Calculated properties

Au (I4/mmm) / LDA / D(E) averaged from about 0.2 eV below to about 0.2 eV above EF 0.280 states/eV per atom / average Fermi velocity 13.89 10⁵ m/s / elastic modulus C11 176.3 GPa / elastic modulus C12 180.8 GPa / elastic modulus C13 181.3 GPa / elastic modulus C33 262.0 GPa